First-principles data

| formula | space group | system | method | remark | result |
|---|---|---|---|---|---|
| reaction Rh(cod)(Cp)* + O* → Rh(cod)* + cyclo[CH(O)CHCHCHCH]* on Rh(211) precovered with 7.9 O per nm² | - | 1.78 nm² cell, cod: 1,5-cyclooctadiene | harmonic transition-state theory on optB88-vdW//rev-vdW-DF2 | the same calculation in rev-vdW-DF2 missed its lab check on clean surfaces' barriers; the surface itself rearranges; the layer rearranges into a higher form than its reference, and a lower one may exist; an adsorbate's ring lies on the surface, and has nearly left its metal; the barrier may be too high, as the path starts above the reactants' lowest state; the barrier may be too low, as DFT didn't follow the whole path; DFT didn't follow the whole path; may be too fast, as any rise to the separated fragments isn't counted | log10 of the forward rate constant in s⁻¹ at 200 °C, per site at unit coverages -2.5; log10 of the forward rate constant in s⁻¹ at 300 °C, per site at unit coverages 0.4; log10 of the forward rate constant in s⁻¹ at 400 °C, per site at unit coverages 2.5 |
| alpha-quartz SiO2 | P3221 | Zr on Si's site next to Zr on Si's site, charge -1, spin 1/2, about C1 symmetry, nucleus: O with 1 Si at 1.59 Å and 1 Zr at 1.97 Å, 4.64 Å from the atom with the most spin | r2SCAN on HSE06 geometries | a lower, rearranged state exists; in a test radical the isotropic part was over 25% off the all-electron value | a$_{iso}$(¹⁷O) -16.7 MHz; ¹⁷O dipolar hyperfine coupling T (A∥ = a$_{iso}$ + 2T) -3.47 MHz |
| reaction Al(N(CH3)2)2(iPr-amd)* → Al(N(CH3)2)2* + iPr-amd* on Al/Cu-terminated η2-CuAl(001) (axes b < c < a) | - | iPr-amd: N,N'-diisopropylacetamidinate | optB88-vdW//rev-vdW-DF2 | the same calculation in rev-vdW-DF2 missed its lab check; DFT didn't follow the whole path | energy barrier for the surface reaction from the adsorbed initial state 1.23 eV; apparent activation barrier, referenced to the gas-phase reactant -1.52 eV |
| niobium diboride (NbB$_{2}$) | P6/mmm, no. 191 | vacancy-assisted Ta migration, substitutional on the Nb site, paired with V_Nb | DFT-r2SCAN | - | Bader charge of Ta in the lowest-energy configuration 1.59 e; μ(Ta) in the lowest-energy state 0 μB; defect-induced volume change upon relaxation, lowest-energy state -5.0 Å^3; minimum Ta-B distance in the ground state 2.41 Å; minimum Ta-Nb distance in the ground state 3.08 Å |